Computed values

When chalcopyrite AgFeSe<sub>2</sub> (transition: Néel) is calculated with r2SCAN+rVV10 fit to orders, Monte Carlo, the antiferromagnetic ordering temperature T_N by total-energy mapping is 846 K.